Computed values

CsHg2Bi [No. 62], (101) surface / DFT (r2SCAN) (remark: perhaps lowered by a distortion) / surface energy: 0.18 J/m^2
MgSn2O5 [No. 63] / DFT (r2SCAN) / calculated energy gap: 2.61 eV
Zn2Ta2O7 [No. 12] / r2SCAN+rVV10, averaged at 300 K / direction-averaged hole mass: 3.29 m_e
Co3Ni5 [No. 10], (012) surface / the study of adsorption in HSE06+D4 (starting from r2SCAN's structures) / HSE06-D4 adsorption energy of OH: -0.96 eV / Cl adsorption energy (HSE06+D4): -1.99 eV / HSE06+D4 adsorption energy difference ΔE_Cl* − ΔE_OH*: -1.03 eV